Computed values

| compound | symmetry | functional | density of electronic states at εF [per eV per atom] |
|---|---|---|---|
| Ba2Bi4In3 | Cmce, no. 64 | r²SCAN+rVV10 | 0.43 |
| Ru3W | I4/mmm, no. 139 | r²SCAN | 0.80 |
| Ta2NbC3 | Immm | r²SCAN | 0.31 |
| HITeU | R3m, no. 160 | r²SCAN+rVV10 | 0.079 |
| CuZnSb2 | Amm2 | r²SCAN | 0.29 |
| Ag6F12Re | R-3, no. 148 | r²SCAN | 0.39 |
| Hf7Ni3 | P6_3mc, no. 186 | r²SCAN | 0.97 |
| MnCr3Te8 | R-3m | r²SCAN+rVV10 | 0.36 |
| Ni4AuS8 | F-43m | r²SCAN | 0.46 |
| B2CoFe4P | I4/mcm, no. 140 | r²SCAN | 0.79 |
| ZnGaON | P1 | r²SCAN | 0.021 |
| CsHg | P-1 | r²SCAN | 0.73 |